Simulation summary

formula; space group; case; method; result
La2MnCo3P4; P-4m2; -; SevenNet-0 (machine-learned potential); "elastic stiffness constant C44 55.28 GPa; Voigt-Reuss-Hill Poisson ratio ν_VRH 0.325; longitudinal acoustic velocity (polycrystalline average) 5.371 km/s; isotropic aggregate VS 2.733 km/s; θD^el 368.6 K"
V2MoGe; Ama2; on the lattice of V2MoSi; PBEsol; D(E) averaged from about 0.2 eV below to about 0.2 eV above EF 0.672 states/eV per atom